First-principles data

Task: estimate the r²SCAN+rVV10 result for the band of the antisymmetric Ti-Cl stretch of Cl bonded to Rh and Ti (one mode per cell) at the reacting site before the step TiCl3* → TiCl2* + Cl* (earlier: TiCl4 dissociates at its bond to Cl) on pristine Rh(111) (1.0 nm² cell) (remark: such values missed their lab check in r2SCAN+rVV10).
Answer: harm. freq. 365 cm⁻¹

Task: estimate the PBEsol at r²SCAN's lattice result for a defect pair of a vacant O site and the H interstitial ($\mathrm{Va_{O}}$–$\mathrm{H_{i}}$) in C-type Y$_{2}$O$_{3}$ (charge +1, C1 symmetry, local vibrational mode: the 3rd highest of 3) (remark: the H fills the vacancy).
Answer: harm. freq. 827 cm⁻¹

Q: What does GGA-PBEsol give for the band of the umbrella of CH3 bonded to O (one mode per cell) at the reacting site after the step O-H* + SiMe3(OMe) → O-SiMe2(OMe)* + CH4 on amorphous SiO$_{2}$ with 4.1 OH/nm² (1.5 nm² cell) (remark: such values missed their lab check in r2SCAN+rVV10; one small patch, and a learned potential made the glass; the product may have lower forms)?
A: The harm. freq. is 1410 cm⁻¹.

Q: What does r²SCAN give for a defect pair of a Si antisite on the N site and Ti at the Si position ($\mathrm{Si_{N}}$–$\mathrm{Ti_{Si}}$) in beta-Si$_{3}$N$_{4}$ [P6$_{3}$/m] (charge +2, Cs symmetry, local vibrational mode: the 2nd highest of 2, mostly of atoms other than the defect's Si, in a phonon gap) (remark: its lab check passed, but had no case like this; the ground state's spin is unsure; may lie within the host's longitudinal optical band)?
A: The harm. freq. is 770 cm⁻¹ and the ν̃_harm (¹⁴N → ¹⁵N at an N 1.94 Å from the defect Si) is 755 cm⁻¹.

Task: estimate the PBEsol at r²SCAN's lattice result for a defect pair of the H interstitial and the H interstitial ($\mathrm{H_{i}}$–$\mathrm{H_{i}}$) in AlAs (charge 0, nearly D2d symmetry, local vibrational mode: the highest of 3, mainly a stretch of H-H).
Answer: ω$_{harm}$ (64-site cell, 1 k-point) 3631 cm⁻¹

Q: What does RPBE at r²SCAN's lattice give for a defect pair of Mg at the Ga position and Si at the Ga position ($\mathrm{Mg_{Ga}}$–$\mathrm{Si_{Ga}}$) in GaN (charge 0, C1 symmetry, local vibrational mode: the 3rd highest of 9, mainly a stretch of N-Si) (remark: may lie within the host's longitudinal optical band)?
A: The harm. freq. is 764 cm⁻¹.

Task: estimate the GGA-PBEsol result for the band of the rock of CH3 bonded to C (mixed with the twist of CH2 bonded to C and S; the higher in wavenumber of 2 such; one mode per cell) at the reacting site after the step EtSH → SEt* + H* (EtSH dissociates at a bond to H) on pristine W(110) (1.1 nm² cell) (remark: such values missed their lab check in r2SCAN+rVV10; the product may have lower forms).
Answer: harm. freq. 1193 cm⁻¹

Task: estimate the r²SCAN result for a defect pair of Na at the Cu position and the H interstitial ($\mathrm{Na_{Cu}}$–$\mathrm{H_{i}}$) in cuprite Cu$_{2}$O (charge +1, C1 symmetry, local vibrational mode: the 5th highest of 6, mostly of atoms other than the defect's H, in a phonon gap) (remark: its lab check passed, but had no case like this; the structure may be metastable in r2SCAN).
Answer: harm. freq. 420 cm⁻¹, harmonic frequency with the defect's H replaced by D 403 cm⁻¹ and harmonic vibrational frequency with ¹⁸O substituted for ¹⁶O at an O site 0.98 Å from the defect H atom 404 cm⁻¹

Q: What does rev-vdW-DF2 give for the band of the symmetric Ru-C stretch of CH3 bonded to three Ru (one mode per cell) at the reacting site after the step AlMe2(OiPr) → AlMe(OiPr)* + Me* on bare Ru(0001) (1.0 nm² cell) (remark: such values missed their lab check in r2SCAN+rVV10; the product may have lower forms)?
A: The harm. freq. is 392 cm⁻¹.

Task: estimate the GGA-PBEsol result for the band of the O-H stretch of hydrogen-bonded OH bonded to Ga (one mode per cell) at the reacting site before the step O-ZrCl3* + H2O → O-ZrCl2(OH)* + HCl (earlier: ZrCl4 binds at O-H and loses Cl as HCl) on amorphous InGaZnO4 with 6.9 OH per nm² (1.2 nm² cell) (remark: such values missed their lab check in r2SCAN+rVV10; one small patch, and a learned potential made the glass; other bonds also changed, which the equation doesn't show).
Answer: harm. freq. 3416 cm⁻¹

Task: estimate the r²SCAN+rVV10 result for the band of the Si-H stretch of SiH bonded to three Si (the lower in wavenumber of 2 such; one mode per cell) at the reacting site after the step Si-H* + Mo(NtBu)2(NMe2)2 → Si-Mo(NtBu)2(NMe2)* + HNMe2 on H/Si(100)-(2×1) at 1 ML coverage (one H on each dimerized Si) (1.2 nm² cell) (remark: the product may have lower forms).
Answer: harm. freq. 2139 cm⁻¹, band position with Morse anharmonic correction 2057 cm⁻¹ and vibrational wavenumber in the harmonic approximation with hydrogen exchanged for deuterium 1538 cm⁻¹

Task: estimate the rev-vdW-DF2 result for the band of the rock of CH3 bonded to Si (the 3rd highest in wavenumber of 3 such; one mode per cell) at the reacting site after the step SiMe3(NMe2) → SiMe3* + NMe2* on bare monoclinic HfO2(-111) (1.3 nm² cell) (remark: such values missed their lab check in r2SCAN+rVV10; the product may have lower forms).
Answer: harm. freq. 648 cm⁻¹

Q: What does HSE06 at r²SCAN's lattice give for a defect pair of Cd at the In position and the H interstitial ($\mathrm{Cd_{In}}$–$\mathrm{H_{i}}$) in InP (charge 0, C3v symmetry, local vibrational mode: the 3rd highest of 3 found about its light atoms, mostly of atoms other than the defect's H, in a phonon gap) (remark: its lab check passed, but had no case like this)?
A: The ω$_{harm}$ (64-site cell, 1 k-point) is 224 cm⁻¹.

Q: What does PBEsol at r²SCAN's lattice give for a defect pair of B at the Al position and the N self-interstitial ($\mathrm{B_{Al}}$–$\mathrm{N_{i}}$) in AlN (charge +3, Cs symmetry, local vibrational mode: the highest of 5, shared by the defect's N and B) (remark: the structure may be metastable in r2SCAN)?
A: The harm. freq. is 1347 cm⁻¹.

Q: What does r²SCAN+rVV10 give for the band of the symmetric Co-O stretch of O bonded to three Co and Mo (mixed with the Mo-O stretch of O bonded to three Co and Mo; one mode per cell) at the reacting site after the step MoOCl4 → MoOCl3* + Cl* on bare Co(0001) (0.8 nm² cell) (remark: such values missed their lab check in r2SCAN+rVV10; the product may have lower forms)?
A: The harm. freq. is 413 cm⁻¹.

Task: estimate the r²SCAN result for Al on Zn's site next to Mg on Zn's site in wurtzite ZnO [P63mc] (charge +1, Cs symmetry, local vibrational mode: the 7th highest of 9, in a phonon gap) (remark: its lab check passed, but had no case like this).
Answer: harm. freq. 308 cm⁻¹ and harmonic vibrational wavenumber after ²⁴Mg → ²⁶Mg substitution of the defect Mg atom 304 cm⁻¹

Q: What does r²SCAN give for interstitial H next to interstitial H in α-quartz GeO2 [P3121] (charge 0, C2 symmetry, local vibrational mode: the highest of 5, mainly a stretch of H-H)?
A: The harm. freq. is 4437 cm⁻¹ and the harmonic frequency with both H atoms of the defect replaced by D is 3139 cm⁻¹.

Task: estimate the r²SCAN+rVV10 result for the band of the O-H stretch of OH bonded to two Al (the higher in wavenumber of 2 such; 2 modes per cell) at the reacting site before the step O-H* + Ru(EtCp)2 → O-Ru(EtCp)* + EtCpH on hydroxylated α-Al2O3(0001), with 15.3 bridging OH per nm² (1.4 nm² cell) (remark: such values missed their lab check in r2SCAN+rVV10).
Answer: mean harmonic wavenumber weighted by IR intensity 3865 cm⁻¹, band position with Morse anharmonic correction 3678 cm⁻¹ and vibrational wavenumber in the harmonic approximation with hydrogen exchanged for deuterium 2813 cm⁻¹

Task: estimate the rev-vdW-DF2 result for the band of the umbrella of CH3 bonded to Ga (2 modes per cell) at the reacting site after the step GaMe3 → GaMe2* + Me* on pristine Ir(111) (1.0 nm² cell) (remark: such values missed their lab check in r2SCAN+rVV10; the product may have lower forms).
Answer: mean harmonic wavenumber weighted by IR intensity 1135 cm⁻¹

Task: estimate the r²SCAN result for Ga on In's site next to Si on In's site in bixbyite In2O3 [Ia-3] (charge +1, C1 symmetry, local vibrational mode: the 2nd highest of 4 found about its light atoms, mainly a stretch of O-Si) (remark: its lab check passed, but had no case like this).
Answer: harm. freq. 761 cm⁻¹ and wavenumber ν̃ in the harmonic approximation (Si-30 replacing Si-28 on the defect's Si site) 753 cm⁻¹

Task: estimate the rev-vdW-DF2 result for the band of the wag of CH2 bonded to C and Ru (the lower in wavenumber of 2 such; one mode per cell) at the reacting site after the step Ru(dmbd)(CO)3 → Ru(dmbd)(CO)2* + CO* (dmbd = 2,3-dimethylbutadiene) on pristine Mo(110) (1.1 nm² cell) (remark: such values missed their lab check in r2SCAN+rVV10; the product may have lower forms).
Answer: harm. freq. 871 cm⁻¹